Task: estimate the r2SCAN+rVV10 result for Mo/Zn(2 ML)/Cu(111) (single adatom, pseudomorphic film) (remark: the adatom is metastable, as it's lower once it enters or rearranges the surface; functionals disagree on its spin; the added element's arrangement is assumed).
Answer: distance to the nearest Zn atom (at its lowest site) 2.42 Å, height above the clean surface's outermost atom (at its lowest site) 1.72 Å, Bader charge (at its lowest site) 0.23 e and magnitude of its Hirshfeld spin moment (at its lowest site) 2.87 μB